a-Al₂O₃ surface at a coverage of 7.2 OH/nm², loss peak (mostly the O-H stretch of hydrogen-bonded OH bonded to three Al) in the infrared difference spectrum (after less before, reacting groups only, field normal to the surface, 20 cm-1 line width) of the step O-H* + HfCl4 → O-HfCl3* + HCl, simulation cell of 1.1 nm² by r2SCAN+rVV10 (remark: not checked against measurements; one small patch, and a learned potential made the glass; other bonds also changed, which the equation doesn't show; the product may have lower forms) → decrease in IR intensity per cell (single-line equivalent, matched by peak height) 4.1 km/mol
gaseous SeO2F, name: fluorodioxoselenium by G0W0@ωB97X-D3(BJ)//ωB97X-D3(BJ) (remark: not checked against measurements) → binding energy of occupied level 1, counted from the highest, with levels of like energy grouped 12.3 eV, binding energy of occupied level 2, counted from the highest, with levels of like energy grouped 12.8 eV, binding energy of occupied level 3, counted from the highest, with levels of like energy grouped 13.0 eV, binding energy of occupied level 4, counted from the highest, with levels of like energy grouped 13.6 eV, binding energy of occupied level 5, counted from the highest, with levels of like energy grouped 14.0 eV, binding energy of occupied level 6, counted from the highest, with levels of like energy grouped 14.8 eV
alpha-quartz SiO₂, defect pair of Zr substituting for Si and F substituting for O (Zr_Si–F_O), charge 0, spin 1/2, about C1 symmetry, nucleus: O with 2 Si at 1.62 Å, 3.36 Å from the atom with the most spin by r2SCAN on HSE06 geometries (remark: this charge is never the stable one) → ¹⁷O quadrupolar coupling constant CQ -5.38 MHz, spin-up minus spin-down electron count in the atom's Voronoi cell 0.071 electrons
CH₃OH* → CH₂OH* + H* on Mo(321) precovered with 7.2 Cl/nm², A = 1.11 nm² by RPBE//rev-vdW-DF2 (remark: not checked against measurements) → reaction energy for separately adsorbed reactants and products 0.43 eV
rutile GeO2 (P42/mnm), S migration by the interstitial mechanism, path: the lowest for long-range travel along one line, charge 0 by HSE06 (remark: a rival form or path lies close; not checked against measurements) → lowest principal value of the migration dipole tensor, P_saddle − ⟨P_ground⟩ with the ground state averaged over its orientations (positive when it dilates the lattice) -8.2 eV, ΔP2 (ΔP1 ≤ ΔP2 ≤ ΔP3), principal values of the saddle-point elastic dipole minus the orientation-averaged ground-state dipole, positive = expansive -2.8 eV, ΔP_max, largest principal elastic dipole of the transition state after subtracting the orientation-averaged ground-state dipole (positive for dilatation of the crystal) 8.8 eV
orthorhombic antipolar Hf₀.₇₅Zr₀.₂₅O₂ (space group No. 61, Pbca) containing scandium on 6.25% of its cation sites and charge-balancing oxygen vacancies on 1.56% of its O sites, zero stress, one Hf₂₃Zr₇Sc₂O₆₃ special quasirandom structure (SQS) by PBEsol (remark: not checked against measurements) → calculated E_gap (counting any defect levels) 3.61 eV
Ru(PhEt) adsorbed on Ru(10-15) precovered with 13.3 O per nm², 1.35 nm² cell, PhEt: ethylbenzene by r2SCAN+rVV10//rev-vdW-DF2 (remark: the same calculation in rev-vdW-DF2 missed its lab check on clean surfaces; the search may have missed a lower arrangement of the layer) → formation energy w.r.t. Ru(s) + CH₄(g) + H₂(g) 7.26 eV
a-InGaZnO (In:Ga:Zn = 1:3:6), Ga atom (neighbours O at 1.85, 1.93, 2.02 and 2.14 Å; H at 1.60 Å; nearest metal Zn at 2.77 Å; 1.6 Å from the defect) at an O vacancy with one H 3.7 Å away (charge -1; as H on metal; the missing O was bonded to 1 Ga and 3 Zn; the metals nearest to the vacant site are Ga at 1.3 Å, Ga at 1.7 Å, Zn at 2.3 Å, Zn at 3.3 Å and Zn at 3.4 Å) by LAK ΔSCF on r2SCAN geometries (remark: not checked against measurements; a learned potential made the glass; metals trap two of the electrons, and in HSE06 such forms are almost never as stable as charge +1; without the cell's charged background, about 0.2 eV higher per unit of positive charge) → Ga 2p binding energy relative to the average for gallium in the defect-free film 0.12 eV
O_i in a-InGaZnO₄ (quench rate 270 K/ps), at a site where it rests at charge 0 as a peroxide ion, with O bonded to Zn at 2.00 Å, In at 2.09 Å, and O bonded to In at 2.12 Å, Zn at 2.27 Å, Zn at 2.32 Å by HSE06 (remark: a learned potential made the glass; not checked against measurements, and a related check on crystals missed; the RPA puts such levels lower in energy; one site in one model; includes a lasting rearrangement of the glass) → Ec − ε(0/2-) 1.29 eV
CO₂ adsorbed on Ir(111) with a precoverage of 7.8 CO nm⁻², A = 1.03 nm² by optB88-vdW//rev-vdW-DF2 (remark: the same calculation in rev-vdW-DF2 missed its lab check on clean surfaces) → adsorption energy E_ads (negative = bound) -0.25 eV, adsorption energy relative to that on the clean surface (positive = destabilized) -0.02 eV
inward diffusion of H at the Si/Ti-terminated TiSi(210) surface, axes b < c < a, the most weakly bound atom of an adsorbed layer of 10.3 H atoms/nm² (10 per cell), with the others left on the surface, from its most stable site on the surface to that up to 2.15 Å deep, no tunneling by rev-vdW-DF2 + harmonic transition-state theory (remark: not checked against measurements; the saddle leads to a state with another adatom moved) → rate constant at 200 °C expressed as log₁₀(k/s⁻¹) 6.3, rate constant at 300 °C expressed as log₁₀(k/s⁻¹) 7.5, rate constant at 400 °C expressed as log₁₀(k/s⁻¹) 8.3
the reaction SiHCl3* → SiCl3* + H* on Si-terminated tetragonal MoSi2(112) precovered with 1.8 C6H6 per nm², 1.65 nm² cell by harmonic transition-state theory on r2SCAN+rVV10//rev-vdW-DF2 (remark: the same calculation in rev-vdW-DF2 missed its lab check on clean surfaces' barriers; only an estimate, as no saddle converged; may be too fast, as any rise to the separated fragments isn't counted) → log10 kf(200 °C) in s⁻¹ 6.5, log10 kf(300 °C) in s⁻¹ 7.5, log10 kf(400 °C) in s⁻¹ 8.2